First-principles data

compound  symmetry  functional  onset of direct absorption at 1 per μm [eV]  calculated onset above band gap [eV]  onset of direct absorption at 10 per μm [eV]  direct absorption at 589 nm [per μm]  efficiency of an ideal solar cell 0.5 μm thick by direct absorption [%]
AgBiW2O8  I-4  r²SCAN shifted to the HSE06 gap  4.00  0.12  4.43  0.00  0.0
VCaNaO4  Cmcm, orthorhombic  r²SCAN shifted to the HSE06 gap  5.34  0.02  5.66  0.00  0.0
C10H13ClN2O4  P21, monoclinic  r²SCAN+rVV10 shifted to the HSE06 gap  3.74  0.14  3.84  0.00  0.4
Ba2BiNbO6  C2/m  r²SCAN shifted to the HSE06 gap  3.21  0.12  3.78  0.00  2.6
K2CsB4PO10  P-1, triclinic  r²SCAN shifted to the HSE06 gap  7.52  0.84  8.20  0.00  0.0
Fe2CaCl8  C2/c, monoclinic  r²SCAN+U+rVV10 shifted to the HSE06 gap  3.68  0.06  3.82  0.00  0.6
SnSrNa2S4  R3c, rhombohedral  r²SCAN shifted to the HSE06 gap  3.40  0.06  3.92  0.00  1.6
MnMg4Te4Se  I-4, tetragonal  r²SCAN+rVV10 shifted to the HSE06 gap  3.33  0.13  4.08  0.00  2.3
C21H28Cl6O3  P1, triclinic  r²SCAN+rVV10 shifted to the HSE06 gap  4.33  0.38  4.97  0.00  0.0
Cs3TeO3F3  R3, rhombohedral  r²SCAN shifted to the HSE06 gap  5.21  0.43  5.91  0.00  0.0
V2Ba2O7  P-1, triclinic  r²SCAN shifted to the HSE06 gap  4.50  0.04  4.88  0.00  0.0
PdRaTeO6  P312, trigonal  r²SCAN shifted to the HSE06 gap  3.36  0.08  3.66  0.00  1.9